Simulation summary

Crystal & Case & Functional & Remark & Result \\
\hline
unsupported (101) nanosheet comprising 7 cationic layers of m-ZrO$_{2}$ (P21/c) & adsorbate-free & r²SCAN on r²SCAN+rVV10 geometries & not checked against measurements & surface energy (mean of both faces) 1.69 J/m²; energy relative to the bulk monoclinic (P21/c) phase 627.0 meV per cation; magnitude of the difference between its faces' vacuum levels 0.00 eV \\
unsupported (011) nanosheet comprising 4 cationic layers of orthorhombic Pca21-Hf$_{0.5}$Zr$_{0.5}$O$_{2}$ & polar axis: c, ordering: alternate Hf and Zr planes, adsorbates per 37 Å²: 1 OH⁻ on positive face, 1 H⁺ on negative face & HSE06 on r²SCAN+rVV10 geometries & not checked against measurements & surface energy (mean of both faces, relative to the crystal and free H2O at 0 K) 0.98 J/m²; energy relative to the bulk monoclinic (P21/c) phase and free H2O at 0 K 639.5 meV per cation; energy of the crystal that it was cut from relative to the bulk monoclinic (P21/c) phase 66.5 meV per cation; energy change from the bare film (per pair of charges put on the faces, taking up H2O, negative if favorable) -3.103 eV \\
unsupported (110) nanosheet comprising 8 cationic layers of m-HfO$_{2}$ (P21/c) & double-sided HF adsorption, 1 per side per 38 Å² cell & one-shot HSE06 on r²SCAN+rVV10 orbitals and geometries & not checked against measurements & surface energy (mean of both faces, relative to the crystal and free HF at 0 K) 0.49 J/m²; energy relative to the bulk monoclinic (P21/c) phase and free HF at 0 K 143.7 meV per cation; energy change from the bare film (per HF taken up, negative if favorable) -2.433 eV \\